First-principles data

a mean-field microkinetic model on RPBE//rev-vdW-DF2 (worse than guessing on published processes) gives thermal ALD of Mo on Mo(110) from MoH2(EtCp)2, then HI, then H2 (doses: 10 Pa for 2 s then 100 Pa for 10 s then 100 Pa for 10 s, with 5 s purges) (remark: this model missed its lab check; the precursor already loosens a ligand as it lands; the model has no sink for the precursor's carbon, so any that stays limits growth; no growth of Mo, with solid Mo2C favoured; that may be false, as this functional puts deposition too far uphill; the precursor alone deposits more if its residues can form a compound; a gap in growth may be false, as a full layer can jam in the model) a net growth per cycle (GPC) of Mo at 300 °C of 0.00 atoms/nm² and a net growth per cycle (GPC) of Mo at 400 °C of 0.00 atoms/nm².